According to PBEsol on r2SCAN geometries, slip by 1/3[-12-10] on the (10-10) plane in Ru (space group P63/mmc, No. 194) (under 3% compressive strain along the plane's normal, counting the work against that constant stress) (remark: not checked against measurements) has a γus (normal and lateral relaxation) of 1572 mJ/m². According to PBEsol on r2SCAN geometries, slip by 1/3[-12-10] on the (10-10) plane in GaN (space group P63mc, No. 186) (between atomic planes 1.86 Å apart, under 3% tensile strain along the plane's normal, counting the work against that constant stress) (remark: not checked against measurements) has an unstable stacking energy, atoms relaxed only perpendicular to the fault plane of 2178 mJ/m². At the LDA on r2SCAN geometries level, slip on (112) with slip vector [1-10] in TaAl3 (space group I4/mmm, No. 139) (between atomic planes 2.29 Å apart) (remark: not checked against measurements) shows an unstable stacking energy, atoms relaxed only perpendicular to the fault plane of 1130 mJ/m². According to LDA on r2SCAN geometries, slip by 1/3[2-1-10] on the (01-11) plane in MoC (space group P-6m2, No. 187) (remark: not checked against measurements) has an unstable stacking energy, atoms relaxed only perpendicular to the fault plane of 3163 mJ/m². According to DFT-r2SCAN, slip by 1/6[11-2] on the (111) plane in Pt (space group Fm-3m, No. 225) (under 3% compressive strain along the plane's normal, counting the work against that constant stress) (remark: not checked against measurements) has an unstable stacking energy, atoms relaxed only perpendicular to the fault plane of 457 mJ/m², a u_max/u_slip on the γ-line, with relaxation only perpendicular to the slip plane of 0.77, an ideal shear strength (atoms relaxed only normal to the slip plane) of 6.40 GPa and a γ-surface energy at the full slip vector, atoms relaxed only perpendicular to the slip plane of 435 mJ/m². At the LDA on r2SCAN geometries level, slip by 1/3[2-1-10] on the (0001) plane in GaAs (space group P63mc, No. 186) (in the shuffle set) (remark: not checked against measurements) shows a γus (normal and lateral relaxation) of 1117 mJ/m². According to RPBE on r2SCAN geometries, slip by [010] on (101) in TiSi (space group Pnma) (between atomic planes 1.02 Å apart, axes b < c < a) (remark: not checked against measurements) has an unstable stacking energy, atoms relaxed only perpendicular to the fault plane of 2600 mJ/m². At the HSE06 on r2SCAN geometries level, slip by 1/2[1-10] on the (111) plane in GaP (space group F-43m, No. 216) (in the glide set) (remark: not checked against measurements) shows an unstable stacking energy, atoms relaxed only perpendicular to the fault plane of 4288 mJ/m². According to LDA on r2SCAN geometries, slip by 1/2[1-10] on the (111) plane in GaSb (space group F-43m, No. 216) (in the shuffle set, with 2×10²⁰ free holes per cm³) (remark: not checked against measurements) has an unstable stacking energy, atoms relaxed only perpendicular to the fault plane of 924 mJ/m². According to LDA on r2SCAN geometries, slip by 1/6[11-2] on the (111) plane in AlN (space group F-43m, No. 216) (in the glide set) (remark: not checked against measurements) has an unstable stacking energy, atoms relaxed only perpendicular to the fault plane of 2295 mJ/m² and a γ-surface energy at the full slip vector, atoms relaxed only perpendicular to the slip plane of -157 mJ/m². At the PBEsol on r2SCAN geometries level, slip on (010) with slip vector [100] in TaP (space group I41md, No. 109) (between atomic planes 1.66 Å apart) (remark: not checked against measurements) shows a γus (normal and lateral relaxation) of 2575 mJ/m². At the LDA on r2SCAN geometries level, slip by 1/2[1-10] on the (111) plane in CdTe (space group F-43m, No. 216) (in the shuffle set, under 2% compressive biaxial strain in the plane) (remark: not checked against measurements) shows an unstable stacking energy, atoms relaxed only perpendicular to the fault plane of 442 mJ/m². At the HSE06 on r2SCAN geometries level, slip by 1/3[-12-10] on (10-10) in ZnO (space group P63mc) (between atomic planes 1.83 Å apart, under 3% compressive strain along the plane's normal, counting the work against that constant stress) (remark: not checked against measurements) shows an unstable stacking energy, atoms relaxed only perpendicular to the fault plane of 1256 mJ/m². At the RPBE on r2SCAN geometries level, slip by 1/2[1-11] on the (110) plane in NiAl (space group Pm-3m, No. 221) (remark: not checked against measurements) shows a γus (normal and lateral relaxation) of 659 mJ/m². At the HSE06 on r2SCAN geometries level, slip by 1/6[11-2] on the (111) plane in BAs (space group F-43m, No. 216) (in the glide set, with 10×10²⁰ free electrons per cm³) (remark: not checked against measurements) shows an unstable stacking energy, atoms relaxed only perpendicular to the fault plane of 2556 mJ/m² and a γ-surface energy at the full slip vector, atoms relaxed only perpendicular to the slip plane of 70.2 mJ/m². At the PBEsol on r2SCAN geometries level, slip by 1/2[1-10] on the (111) plane in BN (space group F-43m, No. 216) (in the shuffle set, under 2% compressive biaxial strain in the plane) (remark: not checked against measurements) shows an unstable stacking energy, atoms relaxed only perpendicular to the fault plane of 7142 mJ/m². At the PBEsol on r2SCAN geometries level, slip by [001] on (110) in CoAl (space group Pm-3m) (remark: not checked against measurements) shows an unstable stacking energy, atoms relaxed only perpendicular to the fault plane of 1990 mJ/m². At the DFT-r2SCAN level, slip by 1/3[-12-10] on the (10-10) plane in Re (space group P63/mmc, No. 194) (under 3% tensile strain along the plane's normal, counting the work against that constant stress) (remark: not checked against measurements) shows an unstable stacking energy, atoms relaxed only perpendicular to the fault plane of 637 mJ/m², a u_max/u_slip on the γ-line, with relaxation only perpendicular to the slip plane of 0.3 and an ideal shear strength (atoms relaxed only normal to the slip plane) of 12.97 GPa. According to RPBE on r2SCAN geometries, slip on (011) with slip vector [100] in MoSi2 (space group I4/mmm, No. 139) (between atomic planes 0.98 Å apart) (remark: not checked against measurements) has an unstable stacking energy, atoms relaxed only perpendicular to the fault plane of 1854 mJ/m². At the RPBE on r2SCAN geometries level, slip by 1/3[-12-10] on the (10-10) plane in Os (space group P63/mmc, No. 194) (under 2% tensile biaxial strain in the plane) (remark: not checked against measurements) shows an unstable stacking energy, atoms relaxed only perpendicular to the fault plane of 1555 mJ/m². According to PBEsol on r2SCAN geometries, slip by 1/6[11-2] on the (111) plane in InP (space group F-43m, No. 216) (in the glide set, beside an intrinsic fault, as in twinning) (remark: not checked against measurements) has an unstable stacking fault energy γ_usf relative to the perfect crystal, relaxed only along the fault normal of 1113 mJ/m² and a generalized stacking fault energy (GSFE) at the end of the slip path, referenced to the perfect crystal, relaxed only normal to the fault plane of 20.9 mJ/m². According to PBEsol on r2SCAN geometries, slip on (010) with slip vector [100] in IrSi (space group Pnma, No. 62) (between atomic planes 1.63 Å apart, axes b < a < c) (remark: not checked against measurements) has an unstable stacking energy, atoms relaxed only perpendicular to the fault plane of 1706 mJ/m². According to HSE06 on r2SCAN geometries, slip by 1/6[11-2] on (111) in ZnS (space group F-43m) (in the glide set, beside an intrinsic fault, as in twinning) (remark: not checked against measurements) has an unstable stacking fault energy γ_usf relative to the perfect crystal, relaxed only along the fault normal of 772 mJ/m² and a generalized stacking fault energy (GSFE) at the end of the slip path, referenced to the perfect crystal, relaxed only normal to the fault plane of 4.2 mJ/m². At the PBEsol on r2SCAN geometries level, slip by 1/2[110] on (001) in TaC (space group Fm-3m) (remark: not checked against measurements) shows an unstable stacking energy, atoms relaxed only perpendicular to the fault plane of 2523 mJ/m². According to DFT-r2SCAN, slip by 1/2[1-10] on (111) in HfN (space group Fm-3m) (remark: not checked against measurements) has an unstable stacking energy, atoms relaxed only perpendicular to the fault plane of 1931 mJ/m², a u_max/u_slip on the γ-line, with relaxation only perpendicular to the slip plane of 0.47 and an ideal shear strength (atoms relaxed only normal to the slip plane) of 29.96 GPa. At the PBEsol on r2SCAN geometries level, slip on (001) with slip vector [100] in RhSi (space group P213, No. 198) (between atomic planes 1.43 Å apart) (remark: not checked against measurements) shows a γus (normal and lateral relaxation) of 1545 mJ/m². According to LDA on r2SCAN geometries, slip by 1/3[-12-10] on the (10-11) plane in Hf (space group P63/mmc, No. 194) (remark: not checked against measurements) has an unstable stacking energy, atoms relaxed only perpendicular to the fault plane of 806 mJ/m². At the DFT-r2SCAN level, slip by 1/2[1-10] on the (111) plane in Al (space group Fm-3m, No. 225) (remark: not checked against measurements) shows a γus (normal and lateral relaxation) of 217 mJ/m² and a fraction of the full slip at which the generalized stacking fault energy peaks, also relaxed laterally of 0.3. At the HSE06 on r2SCAN geometries level, slip by 1/2[1-10] on (111) in C (space group Fd-3m) (in the shuffle set, with 2×10²⁰ free electrons per cm³) (remark: not checked against measurements) shows an unstable stacking energy, atoms relaxed only perpendicular to the fault plane of 9860 mJ/m². At the DFT-r2SCAN level, slip by 1/6[11-2] on (111) in SiC (space group F-43m) (in the glide set, with 10×10²⁰ free holes per cm³) (remark: not checked against measurements) shows an unstable stacking energy, atoms relaxed only perpendicular to the fault plane of 2528 mJ/m², a u_max/u_slip on the γ-line, with relaxation only perpendicular to the slip plane of 0.5, an ideal shear strength (atoms relaxed only normal to the slip plane) of 44.30 GPa and a γ-surface energy at the full slip vector, atoms relaxed only perpendicular to the slip plane of 6.7 mJ/m². At the PBEsol on r2SCAN geometries level, slip by 1/3[1-100] on the (0001) plane in Y (space group P63/mmc, No. 194) (remark: not checked against measurements) shows an unstable stacking energy, atoms relaxed only perpendicular to the fault plane of 165 mJ/m² and a γ-surface energy at the full slip vector, atoms relaxed only perpendicular to the slip plane of 61.6 mJ/m². At the HSE06 on r2SCAN geometries level, slip by 1/2[1-10] on the (111) plane in ZnTe (space group F-43m, No. 216) (in the glide set) (remark: not checked against measurements) shows a γus (normal and lateral relaxation) of 612 mJ/m².